With HSE06+SOC, we obtain for InAs/InAs0.375P0.625 on InAs(001) a conduction-band offset (second layer minus the first layer) of 0.286 eV, a valence-band offset (first layer minus the second layer) of 0.143 eV, a theoretical E_g(first layer) of 0.300 eV and a theoretical E_g(second layer) of 0.728 eV. With r2SCAN with hybrid band edges, we obtain for the 4H-SiC–a-Al2Si2O7 interface (remark: a learned potential made the glass; this method failed a lab check: barrier for electrons) a ΔE_c (insulator minus the semiconductor) of 1.873 eV. With r2SCAN+rVV10 with HSE06 band edges, we obtain for the Mo(110)–LiNbO3(11−20) interface a barrier height Φ_Bn of 0.94 eV. With a dielectric-dependent hybrid+SOC, we obtain for the KTa0.75Nb0.25O3/CaZrO3 interface, strained to KTa0.75Nb0.25O3 (001) a valence-band offset (first layer minus the second layer) of 0.293 eV, a theoretical E_g(first layer) of 3.450 eV and a theoretical E_g(second layer) of 6.177 eV.